First-principles data

formula & system & method & remark & quadrupole coupling C_Q of ¹⁷O [MHz] \\
\hline
InGaZnO$_4$ (amorphous) & O atom (bonded to 2 In and 1 Ga; 2.85 Å from the defect) at an O vacancy holding two H (charge +2; as one H on metal and a hydroxyl; the missing O was bonded to 2 Ga and 1 Zn; nearest metals Ga at 1.8 Å, Ga at 1.9 Å, Zn at 2.5 Å, Zn at 3.9 Å and Ga at 3.9 Å) & HSE06 on r²SCAN geometries & such values missed their lab check; a learned potential made the glass & 4.99 \\